Formula & Space group & Case & Method & Remark & Result \\
\hline
Ag5In & R32 & Mg substituting for In, 1 in 4 & DFT-HSE06 & doubtful & DOS near E$_{F}$ (about ±0.4 eV) 0.222 states/eV per atom \\
monoclinic Mg$_{3}$Y$_{3}$LuCo$_{2}$ & Pm, #6 & - & DFT-r2SCAN & - & DOS near E$_{F}$ (about ±0.4 eV) 0.827 states/eV per atom; ΔE$_{mix}$ vs. P2/m Mg$_{3}$Y$_{4}$Co$_{2}$ and P2/m Mg$_{3}$Lu$_{4}$Co$_{2}$ -0.618 meV atom⁻¹ \\
orthorhombic TiTaNb$_{6}$ & Amm2, #38 & $\mathrm{Mn_{Nb}}$ center (site 2 of 4), 1 in 24 & DFT-HSE06 & - & DOS near E$_{F}$ (about ±0.4 eV) 1.018 states/eV per atom \\
Ti2Ni-type Hf$_{2}$Rh & - & $\mathrm{Ta_{Hf}}$ center (6-fold site), 1 in 16 & vdW-DF3-opt2 & - & DOS near E$_{F}$ (about ±0.4 eV) 0.962 states/eV per atom \\
moncheite (PtTe$_{2}$) & - & - & DFT (LDA) & - & DOS near E$_{F}$ (about ±0.4 eV) 0.408 states/eV per atom \\
h-TiAl$_{2}$ & - & $\mathrm{Mn_{Al}}$ center (site 1 of 3), 1 in 24 & DFT-HSE06 & - & DOS near E$_{F}$ (about ±0.4 eV) 0.356 states/eV per atom; spin polarization P close to the Fermi level -2.22 %; maximum local spin moment 4.136 Bohr magnetons \\
hexagonal Ta$_{2}$Nb$_{3}$VN$_{6}$ & P-6m2, #187 & $\mathrm{Pb_{Nb}}$ center (site 2 of 2), 1 in 12 & HISS & - & DOS near E$_{F}$ (about ±0.4 eV) 0.202 states/eV per atom \\
CaAu10Cu2 & P-1 & neutral Cu vacancy, 26-atom cell & DFT-PBEsol & - & DOS near E$_{F}$ (about ±0.4 eV) 0.292 states/eV per atom \\
cubic Sc$_{3}$SnO & Pm-3m, #221 & $\mathrm{C_{O}}$ center, 1 in 8 & DFT (LDA) & - & DOS near E$_{F}$ (about ±0.4 eV) 0.832 states/eV per atom \\
cubic MgRh$_{2}$In & Fm-3m, #225 & - & r²SCAN+rVV10 & - & DOS near E$_{F}$ (about ±0.4 eV) 0.329 states/eV per atom \\
monoclinic Ba$_{2}$Cu$_{4}$Zn$_{5}$ & C2/m, #12 & $\mathrm{Pt_{Cu}}$ center (next to 2 Cu and 4 Zn), 8.33% Pt & r²SCAN+SOC & - & DOS near E$_{F}$ (about ±0.4 eV) 0.438 states/eV per atom \\
monoclinic ZrW$_{2}$MoS$_{8}$ & Cm, #8 & - & rVV10 & doubtful: it relaxed to a cell whose proportions differ from the given one's by over 8% & DOS near E$_{F}$ (about ±0.4 eV) 0.317 states/eV per atom \\
tetragonal VPt$_{12}$Au$_{3}$ & P4/mmm, #123 & $\mathrm{Va_{Pt}}^{0}$ center (site 1 of 5), 32-atom cell & DFT-r2SCAN & - & DOS near E$_{F}$ (about ±0.4 eV) 0.980 states/eV per atom \\
tetragonal ZrPt$_{6}$Cu & P4/mmm, #123 & $\mathrm{Pt_{Zr}}^{0}$ center, 32-atom cell & DFT-r2SCAN & - & DOS near E$_{F}$ (about ±0.4 eV) 0.839 states/eV per atom \\
Ca3Ru4Ga4 & I-43m & neutral Ca-on-Ru antisite, 33-atom cell & r²SCAN+SOC & - & DOS near E$_{F}$ (about ±0.4 eV) 0.589 states/eV per atom \\
tetragonal MgZr$_{12}$Al$_{3}$ & P4/mmm, #123 & $\mathrm{Ni_{Al}}$ center (site 2 of 2), 1 in 6 & DFT-r2SCAN & - & DOS near E$_{F}$ (about ±0.4 eV) 0.922 states/eV per atom \\
Hf7C3 & R-3m & Ta substituting for Hf (site 4 of 4), 1 in 28 & DFT-r2SCAN & - & DOS near E$_{F}$ (about ±0.4 eV) 0.549 states/eV per atom \\
monoclinic MgMn$_{2}$Pd$_{5}$ & C2/m, #12 & $\mathrm{Ag_{Pd}}$ center (next to 2 Mg, 4 Mn and 6 Pd), 1 in 20 & BEEF-vdW & - & DOS near E$_{F}$ (about ±0.4 eV) 0.404 states/eV per atom; total magnetic moment per cell 0.070 Bohr magnetons; maximum local spin moment 3.874 Bohr magnetons \\
monoclinic Hf$_{2}$ZrCN$_{2}$ & C2/m, #12 & $\mathrm{O_{N}}$ center, 1 in 10 & r²SCAN+rVV10 & - & DOS near E$_{F}$ (about ±0.4 eV) 0.256 states/eV per atom \\
inverse perovskite Sc$_{3}$InN & - & $\mathrm{Lu_{In}}$ center, 25% Lu & OFR2 & doubtful: the average over energy may be far from the value at the Fermi level itself, and can even change the other way & DOS near E$_{F}$ (about ±0.4 eV) 0.691 states/eV per atom \\
orthorhombic Ba$_{2}$Au$_{4}$Sn$_{3}$Sb & C222, #21 & $\mathrm{K_{Ba}}$ center, 1 in 6 & rev-vdW-DF2 & - & DOS near E$_{F}$ (about ±0.4 eV) 0.446 states/eV per atom \\
tetragonal La$_{2}$Au$_{3}$ZnGa$_{4}$ & P-4m2, #115 & $\mathrm{Al_{Ga}}$ center (site 1 of 3), 1 in 16 & r²SCAN+SOC & - & DOS near E$_{F}$ (about ±0.4 eV) 0.416 states/eV per atom \\
Pd13Te3 & Fd-3m & Cd substituting for Pd (next to 10 Pd and 4 Te), 1 in 26 & DFT (LDA) & - & DOS near E$_{F}$ (about ±0.4 eV) 0.555 states/eV per atom \\
orthorhombic La$_{2}$Ni$_{3}$ZnSi$_{4}$ & C222, #21 & - & DFT-PBEsol & - & DOS near E$_{F}$ (about ±0.4 eV) 0.437 states/eV per atom \\
orthorhombic Sc$_{4}$Nb$_{4}$BiAs$_{3}$ & Amm2, #38 & - & DFT-r2SCAN & - & DOS near E$_{F}$ (about ±0.4 eV) 0.645 states/eV per atom; ΔE$_{mix}$ vs. I4/mmm ScNbBi and I4/mmm ScNbAs 40.30 meV atom⁻¹ \\
Sn2Te3 & R-3m & Se substituting for Te (3-fold site), 1 in 21 & DFT-HSE06 & - & DOS near E$_{F}$ (about ±0.4 eV) 0.389 states/eV per atom \\
monoclinic Hf$_{6}$C$_{5}$O & C2/m, #12 & - & DFT-r2SCAN & doubtful & DOS near E$_{F}$ (about ±0.4 eV) 0.197 states/eV per atom \\
ε-Ti2N & P42/mnm & - & optB88-vdW & - & DOS near E$_{F}$ (about ±0.4 eV) 0.533 states/eV per atom \\
orthorhombic Ba$_{2}$CuO$_{3}$ & Immm, #71 & $\mathrm{Be_{Cu}}$ center, 1 in 5 & DFT-HSE06 & doubtful: a missing or small moment may come from starting with too little spin, or none & DOS near E$_{F}$ (about ±0.4 eV) 0.004 states/eV per atom \\
trigonal CaMgRu$_{2}$O$_{6}$ & P312, #149 & - & LDA+SOC & not the ground state & DOS near E$_{F}$ (about ±0.4 eV) 0.571 states/eV per atom; maximum local spin moment 0.018 Bohr magnetons \\
rhombohedral Ti$_{17}$PbO$_{18}$ & R3m, #160 & - & optB88-vdW & - & DOS near E$_{F}$ (about ±0.4 eV) 0.237 states/eV per atom \\
Ge15C & P1 & neutral Ge vacancy (site 3 of 15), 32-atom cell & DFT-HSE06 & - & DOS near E$_{F}$ (about ±0.4 eV) 0.136 states/eV per atom \\